Simulation summary

1. Sr2ZnWO6 in P21/c, -1.5% uniaxial strain along [010]: optB88-vdW direction-averaged hole mass mh (harmonic mean) 0.846 m_0
2. ScBN2 in Pmma: vdW-DF direction-averaged hole mass mh (harmonic mean) 0.736 m_0
3. RuO4 in C2/c, no. 15, under 8 GPa: r2SCAN+rVV10 direction-averaged hole mass mh (harmonic mean) 1.419 m_0
4. Mo2Se3Te in P3m1, no. 156, +0.8% isotropic strain within the (0001) plane: DFT (LDA) direction-averaged hole mass mh (harmonic mean) 1.095 m_0
5. AlB4N3P2 in Cm, no. 8: GFN1-xTB (tight binding) direction-averaged hole mass mh (harmonic mean) 1.160 m_0
6. BaSrZr2O6 in P4/mmm, no. 123: DFT-PBE (remark: doubtful) direction-averaged hole mass mh (harmonic mean) 1.235 m_0
7. In2AlN3 in P-3m1, no. 164: DFT-PBE direction-averaged hole mass mh (harmonic mean) 0.648 m_0
8. Mg3Zn2S5 in Immm, no. 71, -3% [010] uniaxial strain, lateral dimensions fixed: DFT-PBE direction-averaged hole mass mh (harmonic mean) 0.685 m_0, E_strained − E_unstrained 7.678 meV per atom, uniaxial normal stress (compression negative) -4.992 GPa
9. Pb4Se3Te in C2/m, no. 12: DFT-PBE (remark: doubtful: the gap is so narrow that the bands may be inverted) direction-averaged hole mass mh (harmonic mean) 0.083 m_0
10. CsCuSe2 in Cmcm: DFT (LDA) direction-averaged hole mass mh (harmonic mean) 1.770 m_0
11. Ga3AsP2O12 in C2, no. 5, +0.8% isotropic strain within the (001) plane: DFT-PBEsol (remark: doubtful) direction-averaged hole mass mh (harmonic mean) 3.704 m_0
12. ScBi2FeO6 in R3, no. 146, +1% isotropic strain within the (0001) plane: DFT-PBEsol (remark: not the ground state; doubtful) direction-averaged hole mass mh (harmonic mean) 3.320 m_0
13. Zn2Cd4SeTe5 in Pmm2, no. 25, +2.4% isotropic strain within the (010) plane: DFT (LDA) (remark: doubtful: the gap is so narrow that the bands may be inverted) direction-averaged hole mass mh (harmonic mean) 0.089 m_0
14. ZnSe in P63mc: DFT-r2SCAN direction-averaged hole mass mh (harmonic mean) 0.302 m_0; vs lab value: ZnSe (F-43m): hole mass 0.6 m_e (density-of-states)
15. bixbyite In2O3 in Ia-3: DFT-r2SCAN (remark: doubtful) direction-averaged hole mass mh (harmonic mean) 8.548 m_0
16. ZrSiC2 in P3m1, no. 156: DFT-PBE direction-averaged hole mass mh (harmonic mean) 0.720 m_0
17. K5SnAs3 in P21/c, no. 14: DFT-PBEsol direction-averaged hole mass mh (harmonic mean) 0.373 m_0
18. InAl5P6 in P3m1, no. 156: rev-vdW-DF2 direction-averaged hole mass mh (harmonic mean) 0.384 m_0
19. Sc2InN3 in P-3m1, no. 164, under 3 GPa: MS2 direction-averaged hole mass mh (harmonic mean) 0.410 m_0
20. MgIn2SiO6 in P-6m2, no. 187, lattice fixed to that of MgIn2GeO6: DFT-PBE (remark: doubtful: the gap is so narrow that the bands may be inverted) direction-averaged hole mass mh (harmonic mean) 8.751 m_0
21. ZnIn2Se4 in Aem2, no. 39: DFT-PBEsol (remark: doubtful) direction-averaged hole mass mh (harmonic mean) 0.227 m_0
22. Mg3Zn3SSe5 in Cm, +1.5% biaxial strain in the (001) plane: DFT-r2SCAN direction-averaged hole mass mh (harmonic mean) 0.451 m_0, E_strained − E_unstrained 3.548 meV per atom, average in-plane normal stress (+ tensile, − compressive) 1.629 GPa
23. MnS in R-3m, no. 166: DFT-PBEsol direction-averaged hole mass mh (harmonic mean) 0.215 m_0, largest local magnetic moment (spin contribution) 3.935 μB; vs lab value: MnS (α, Fm-3m): ordered moment 5 μB (for Mn, low temperature, neutron diffraction)
24. Mn2BiI in P3m1, no. 156: DFT-PBE direction-averaged hole mass mh (harmonic mean) 0.381 m_0, largest local magnetic moment (spin contribution) 3.907 μB